Computed values

Within binary-encounter-Bethe (BEB) theory on Hartree-Fock orbitals with an ωB97M-V threshold, gaseous RhCp(CO)(SMe2) (name: carbonyl(cyclopentadienyl)(dimethyl sulfide)rhodium) (remark: not checked against measurements; Hartree-Fock's electronic state may differ from DFT's) is found to have a maximum total electron ionization cross section σ_max of 28.3 Å² and an electron energy E_max at peak ionization cross section of 76 eV.